Simulation summary

Compound	Symmetry	Theory	Result
C26H20Eu2N4O18	P-1, No. 2	HSE06	calculated direct band gap 2.81 eV
hexagonal LiBH4	-	r2SCAN	electric field gradient Vzz at Li 0.123 ×10²¹ V/m²; electric field gradient asymmetry η at the lithium nucleus 0.00; Li quadrupolar coupling constant CQ (absolute value) 0.119 MHz; position of the highest-frequency peak in the lithium NQR spectrum 0.059 MHz; electric field gradient Vzz at B 0.153 ×10²¹ V/m²; electric field gradient asymmetry η at the boron nucleus 0.00
MnAl2H5	I4mm	r2SCAN	energy separation between the two highest valence bands 2.74 eV
beta-Li3BN2	-	r2SCAN	calculated direct-gap volume deformation potential aV -0.69 eV; bulk modulus −V(∂P/∂V) 63.9 GPa
Pu7GeBr12	R-3, No. 148	r2SCAN+U	electric field gradient Vzz at Ge 0.76 ×10²¹ V/m²; electric field gradient asymmetry η at the germanium nucleus 0.00; Ge quadrupolar coupling constant CQ (absolute value) 3.61 MHz; position of the highest-frequency peak in the germanium NQR spectrum 0.602 MHz
SrMg6Sn2	P4/mmm	r2SCAN	second-order elastic constant C11 80.7 GPa; second-order elastic constant C12 13.1 GPa; second-order elastic constant C13 26.6 GPa; second-order elastic constant C33 72.3 GPa; second-order elastic constant C44 23.6 GPa; second-order elastic constant C66 24.2 GPa
AlZr2Hf	P4/mmm, No. 123	r2SCAN	abs. cross section per particle volume (small sphere in water, 400–700 nm) 15 μm²/μm³; abs. cross section per particle volume (small sphere in water, 700–1350 nm) 4.8 μm²/μm³
Sn2NpNaI8	P2/m, No. 10	r2SCAN+U	magnitude of the spin contribution to the neptunium magnetic moment in the presence of SOC 3.74 μ_B; total spin magnetic moment with spin-orbit coupling 3.89 μB per formula unit
ThCuIn	F-43m	HSE06	calculated electronic band gap Eg with SOC included 0.00 eV
PdRhNb6	I4/mmm, No. 139	r2SCAN	second-order elastic constant C11 253 GPa; second-order elastic constant C12 193 GPa; second-order elastic constant C13 141 GPa; second-order elastic constant C33 287 GPa; second-order elastic constant C44 44.8 GPa; second-order elastic constant C66 23.1 GPa
Y6Ge2Te3Se	C2/m, No. 12	r2SCAN+rVV10	imaginary dielectric function ε2 (interband only) at 0.5 eV 8.0; imaginary dielectric function ε2 (interband only) at 0.75 eV 3.1; imaginary dielectric function ε2 (interband only) at 1 eV 2.1; imaginary dielectric function ε2 (interband only) at 1.25 eV 4.0; imaginary dielectric function ε2 (interband only) at 1.5 eV 7.0; imaginary dielectric function ε2 (interband only) at 2 eV 9.2
ZnPtSc2	Fm-3m, No. 225	r2SCAN	shortest Sc–Pt bond length 2.86 Å; shortest Sc–Zn bond length 2.86 Å
C3H7MgNO7	P212121, No. 19	r2SCAN+rVV10	conduction-band effective mass along c 5.1 m0; effective electron mass in the a direction 6.0 m0; electron effective mass along b 6.4 m0
NiFe3	P4/mmm, No. 123	r2SCAN + spin-orbit coupling	mL(Ni) with spins along the c direction 0.040 μ_B; orbital moment per Ni atom (M ∥ a) 0.042 μ_B
GaRh2Nb2Sb	I-42d, No. 122	r2SCAN + spin-orbit coupling	spin-splitting energy ΔE (VB) 0.00 meV; valence-band spin-splitting coefficient α 0.06 eV Å; spin-splitting energy ΔE (CB) 0.00 meV; conduction-band spin-splitting coefficient α 0.07 eV Å
Ru2Mg3Y4	P2/m, No. 10	r2SCAN	incompressibility 50 GPa
Pa2Mn2Li8O11	P1, No. 1	r2SCAN+U	shortest Li–O bond length 1.82 Å; shortest Mn–O bond length 2.07 Å; shortest Pa–O bond length 2.12 Å
SnSr2BaO5	Immm, No. 71	r2SCAN + spin-orbit coupling	spin-splitting energy ΔE (VB) 0.00 meV; valence-band spin-splitting coefficient α 0.00 eV Å; spin-splitting energy ΔE (CB) 0.00 meV; conduction-band spin-splitting coefficient α 0.00 eV Å
NiAu2F8	C2	r2SCAN+U+rVV10	E_form -1.44 eV per atom
LiKP2O6	C2/c, No. 15	r2SCAN	average Bader volume of K 20.1 Å^3; average Bader volume of Li 3.1 Å^3; average Bader volume of P 2.9 Å^3; average Bader volume of O 17.7 Å^3
La2Mg4NiAu	Amm2	r2SCAN	average Bader charge of La 1.11 e; average Bader charge of Mg 0.94 e; average Bader charge of Ni -3.02 e; average Bader charge of Au -2.99 e
Zn3Ir	I4/mmm, No. 139	r2SCAN	plasma frequency ωp 5.43 eV; rms electron group velocity at EF 7.08 ×10⁵ m/s; ρ0λ product 12.2 ×10⁻¹⁶ Ω m²; smallest principal plasma frequency 5.42 eV; ωp,max 5.45 eV; ρλ along the most favorable axis 11.5 ×10⁻¹⁶ Ω m²
PtBa2	Fm-3m, No. 225	r2SCAN	E_form -0.69 eV per atom
Pu2CdKBr8	P2/m, No. 10	r2SCAN+rVV10	mean atomic volume 34.2 A^3/atom
In2Sc2La	P4/mbm, No. 127	r2SCAN	abs. cross section per particle volume (small sphere in water, 400–700 nm) 17 μm²/μm³; abs. cross section per particle volume (small sphere in water, 700–1350 nm) 5.8 μm²/μm³
Cr2Hf2C3	C2/m, No. 12	r2SCAN	magnitude of the spin contribution to the chromium magnetic moment in the presence of SOC 1.24 μ_B
PuAc3Cs3O8	R-3m, No. 166	r2SCAN+U	magnetic moment per atom 0.27 μB per atom
InAu	Cmcm, No. 63	r2SCAN	imaginary dielectric function ε2 (interband only) at 3 eV 6.6; imaginary dielectric function ε2 (interband only) at 5 eV 3.5
Y3Ag3Al8	Immm	r2SCAN	unscreened Drude ħω_p 2.57 eV; lowest unscreened intraband plasma energy over electric-field directions 2.18 eV; lowest-energy plasmon 13.97 eV; −ε1/ε2 at 633 nm 0.02; solar absorptivity of the opaque material 39 %; fraction of daylight transmitted by a 10-nm-thick film 17 %
AuAgTe2	Immm, No. 71	r2SCAN+rVV10	imaginary dielectric function ε2 (interband only) at 0.5 eV 23; imaginary dielectric function ε2 (interband only) at 0.75 eV 16; imaginary dielectric function ε2 (interband only) at 1 eV 24; imaginary dielectric function ε2 (interband only) at 1.25 eV 19; imaginary dielectric function ε2 (interband only) at 1.5 eV 19; imaginary dielectric function ε2 (interband only) at 2 eV 14
InPt5Sb	P4/mmm, No. 123	r2SCAN	electric field gradient Vzz at In -1.12 ×10²¹ V/m²; electric field gradient asymmetry η at the indium nucleus 0.00; In quadrupolar coupling constant CQ (absolute value) 21.0 MHz; position of the highest-frequency peak in the indium NQR spectrum 3.50 MHz; electric field gradient Vzz at Sb -1.72 ×10²¹ V/m²; electric field gradient asymmetry η at the antimony nucleus 0.00
CuIrLa2C	P4/mmm, No. 123	r2SCAN	E_form -0.42 eV per atom